Simulation summary

With r2SCAN ΔSCF on r2SCAN+rVV10 geometries, we obtain for an O atom (in OH; bonded to H, and to 3 Ru of the surface) of reacted atomic O (turned into OH (with H from the slab, on Ru)) on (0001) surface of ruthenium with every fcc hollow occupied by one hydrogen atom (surface coverage 0.99 nm⁻²) (remark: other products may be lower) an O 1s BE (vs. EF, one-point calibration to experiment) of 531.41 eV.
Calculations on polar orthorhombic (Pca21) HfO₂ with Sn on 18.8% of the cation sites (relaxed lattice parameters and positions (zero stress), one Hf₂₆Sn₆O₆₄ SQS, no configurational averaging) with r2SCAN+rVV10 yield a CN_eff(Sn) of 6.4, an average length of bonds to Sn of 2.108 Å, a CN_eff(Hf) of 6.7, an average length of bonds to Hf of 2.130 Å, a CN_eff(O) of 3.4 and an average length of bonds to O of 2.125 Å.
Calculations on CsCl-type AgLi (space group Pm3̄m, No. 221) ((001)-oriented single crystal, current in the (001) plane at 90° to [100], completely diffuse boundary scattering at the surfaces) with r2SCAN + a Boltzmann size-effect model (remark: not checked against measurements; its bulk resistivity comes from a calculation that missed its lab check) yield a thin-film resistivity at 295 K and 5 nm thickness of 15.4 micro-ohm cm, a thin-film resistivity at 295 K and 10 nm thickness of 11.4 micro-ohm cm and a thin-film resistivity at 295 K and 20 nm thickness of 9.37 micro-ohm cm.
Calculations on the dissociation of adsorbed CH₃CH₂CH₂ into adsorbed CH₃CHCH₂ and H on Mo(321) with RPBE//rev-vdW-DF2 (remark: not checked against measurements) yield an energy of reaction with all species adsorbed separately of -0.24 eV.